[HSE] monoclinic As1 Bi2 La4 Te1 (space group P2/m, no. 10): density of states within about 0.4 eV of the Fermi level = 0.278 states/eV per atom
[HSE12s] LaCu2GaGe (space group I4mm), neutral Cu vacancy, 25-atom cell: density of states within about 0.4 eV of the Fermi level = 0.340 states/eV per atom
[GGA-PBEsol] V3Ni (space group Pm-3n), Bi substituting for Ni, 1 in 8: density of states within about 0.4 eV of the Fermi level = 1.311 states/eV per atom
[LDA] trigonal Al2 Ba1 O9 Sn1 Sr2 (space group P-3m1, no. 164): density of states within about 0.4 eV of the Fermi level = 0.646 states/eV per atom
[OFR2] cubic silver arsenate (space group P-43n, no. 218): density of states within about 0.4 eV of the Fermi level = 0.297 states/eV per atom
[r2SCAN+rVV10] tetragonal yttrium tetraboride (space group P4/mbm, no. 127), O dopant on a B site (site 1 of 3), substitution level 1/32: density of states within about 0.4 eV of the Fermi level = 0.144 states/eV per atom
[HSE03] MgLa2Sn9 (space group P4/mmm): density of states within about 0.4 eV of the Fermi level = 0.444 states/eV per atom
[MS-B86bl] tetragonal Mg2 Pd3 Sc1 (space group P4/mmm, no. 123), neutral Pd-on-Mg antisite, supercell of 24 atoms: density of states within about 0.4 eV of the Fermi level = 0.427 states/eV per atom